Computed values

- Ti3VC3(001) surface (Cmcm), slab thickness = 10.8 Å: DFT (r2SCAN) surface energy 1.80 J/m2
- W2Fe3P(10-10) surface (P63/mmc), slab thickness = 12.3 Å: SevenNet-0 (machine-learned potential) surface energy 2.55 J/m2
- orthorhombic EuI2(001) surface (Pbca), slab thickness = 8.1 Å: DFT (r2SCAN) surface energy 0.31 J/m2
- PbSnSTe (P21/m), (010) surface, 8.6 Å film: DFT-PBEsol (remark: doubtful: this method may have relaxed the cell to another structure than the given one) surface energy 0.30 J/m2
- Mg2Y3In(110) surface (P4/mmm), slab thickness = 10.6 Å: r²SCAN+D3(BJ)-ATM surface energy 1.17 J/m2
- Ca2SiO4(001) surface (C2/c), slab thickness = 11.9 Å: hybrid DFT (HSE06) surface energy 0.71 J/m2
- Nb3VN4(11-20) surface (P3m1), slab thickness = 7.8 Å: PET-OMAD-S (machine-learned potential) surface energy 1.36 J/m2
- Sc4HfAl2(10-11) surface (R-3m), slab thickness = 12.3 Å: SOGGA (remark: doubtful: it includes the strain energy of another functional's geometry) surface energy 1.62 J/m2
- MgHfBi (P4/nmm), (100) surface, 6.5 Å film: r²SCAN+SOC surface energy 1.11 J/m2
- CdAs2(001) surface (P41212), slab thickness = 15.5 Å: DFT-PBEsol surface energy 0.34 J/m2
- BaTeI(010) surface (Immm), slab thickness = 6.5 Å: r²SCAN+D4+SOC (remark: doubtful: it includes the strain energy of another functional's geometry) surface energy 0.17 J/m2
- BaPdIn(001) surface (C2/m), slab thickness = 11.4 Å: DFT (r2SCAN) surface energy 0.45 J/m2
- MnCoAlB2(010) surface (Amm2), slab thickness = 10.1 Å: N12 (remark: doubtful: it includes the strain energy of another functional's geometry) surface energy 3.48 J/m2
- YCuP(110) surface (I41md), slab thickness = 4.1 Å: DFT (LDA) (remark: doubtful: it includes the strain energy of another functional's geometry) surface energy 1.62 J/m2
- Ti4Al3 (P63/m), (0001) surface, 9.0 Å film: hybrid DFT (HSE06) (remark: doubtful: it includes the strain energy of another functional's geometry) surface energy 1.95 J/m2
- Rb4PtAs2(11-20) surface (R-3m), slab thickness = 11.6 Å: DFT-PBEsol surface energy 0.26 J/m2